{"compound": "ScNbN2", "space_group": "P6_3/mmc", "method": "DFT (PBE)", "net magnetic moment μ [μB/atom]": 0.0}
{"compound": "NaLi2Be2H7", "space_group": "I4/mmm", "method": "r2SCAN meta-GGA", "net magnetic moment μ [μB/atom]": 0.0}